Simulation summary

Formula & Symmetry & System & Functional & Remark & Result \\
\hline
V_O + F near the Al2O3/In0.5Ga0.5As(110) interface & - & 0.3 Å inside the amorphous Al2O3 layer, measured from interface 1 with the upper (110) face of In0.5Ga0.5As & DFT-HSE06 & one site in one model; includes a wider rearrangement of the stack; the carrier is trapped on other atoms nearby; not checked against measurements & binding energy of F relative to a free F atom (positive if bound), charge state +1 before and after binding 4.58 eV \\
wurtzite GaN & P63mc & P on N's site next to a vacancy of N, charge 0, Cs symmetry, local vibrational mode: the highest of 3, mainly a stretch of Ga-P, in a phonon gap & PBEsol at r2SCAN's lattice & its lab check passed, but had no case like this & ω_harm 453 cm⁻¹ \\
the reaction 86/5 CuAl(s) + [Cu(Me-amd)]2(g) → 32/15 Cu9Al4(s) + 7/6 Al4C3(s) + 4 AlN(s) + 9/2 CH4(g) & - & Me-amd: N,N'-dimethylacetamidinate & RPBE//rev-vdW-DF2 & this method missed its lab check, putting depositions too far uphill & ΔE_rxn (electronic) -13.17 eV; reaction Gibbs energy at 200 °C with all gaseous species at partial pressures of 1 bar -15.23 eV; reaction Gibbs energy at 300 °C with all gaseous species at partial pressures of 1 bar -15.55 eV; reaction Gibbs energy at 400 °C with all gaseous species at partial pressures of 1 bar -15.88 eV \\
hydroxylated α-cristobalite SiO2(101) (single silanols, 4.9 OH/nm²) & - & band of the O-H stretch of weakly hydrogen-bonded OH bonded to Si (the higher in wavenumber of 2 such; 2 modes per cell) at the reacting site before the step O-H* + Hf(MeCp)2Me(OMe) → O-Hf(MeCp)Me(OMe)* + MeCpH, 1.6 nm² surface cell & rev-vdW-DF2 & such values missed their lab check in r2SCAN+rVV10 & intensity-weighted harmonic frequency ΣI_iω_i/ΣI_i 3622 cm⁻¹ \\
baddeleyite (zirconium oxide) & - & germanium–yttrium complex (Ge_Zr–Y_Zr), most stable geometry for each charge state & DD-r2SCAN & the pair may not be bound; not checked against measurements & algebraically smallest eigenvalue of P_ij, the elastic dipole tensor, in the -3 charge state with E_F at the valence-band edge (positive if the crystal expands) 16.3 eV; middle eigenvalue of the elastic dipole tensor, charge state -3, E_F at the valence band maximum (positive for lattice expansion) 18.8 eV; maximum principal elastic dipole, charge -3, E_F − E_VBM = 0 (positive for expansion) 32.1 eV \\
the reaction Mo(CH2CHCH2)(CO)2* → Mo(CH2CHCH2)(CO)* + CO* on Mo(111) & - & - & harmonic transition-state theory on RPBE//rev-vdW-DF2 & a lower minimum than the products' lies just after the saddle & log10 k_b (s⁻¹ per site, unit coverages) at 300 °C 11.1 \\
amorphous indium gallium zinc oxide with an atomic ratio of In:Ga:Zn = 2:1:3 & - & O atom (neighbours Ga at 1.85 Å (which has 4 O), In at 2.19 Å (6 O), In at 2.24 Å (6 O), In at 2.39 Å (6 O)), undefected host, quenched structure no. 1, broadening width 1 eV, energies corrected to reproduce the experimental peak in ZnO & r2SCAN with half a core hole & such values missed their lab check; a learned potential made the glass & oxygen K-edge XAS onset (0.25 Mb cross-section threshold) 532.17 eV; centroid energy of the O K-edge absorption spectrum between 528 and 548 eV 538.44 eV; O K-edge NEXAFS peak position (1st of 3) 534.0 eV; O K-edge XAS peak position (peak 2 of 3) 537.6 eV; O K-edge XAS peak energy E_peak (3rd of 3) 540.4 eV \\
monoclinic hafnium dioxide & P2_1/c, #14 & aluminum–niobium complex (Al_Hf–Nb_Hf), charge 0, atom: Al with 6 O at 1.85 to 2.07 Å, part of the defect & r2SCAN ΔSCF & such values missed their lab check, which had only other elements & Al 2p core-level binding energy shift relative to substitutional Al on the Hf site in charge state -1 0.13 eV; Al 2p initial-state CLS vs. Al_Hf (q = -1) 0.14 eV; final-state relaxation contribution to the Al 2p BE shift (reference: Al on the Hf sublattice at charge -1) -0.01 eV \\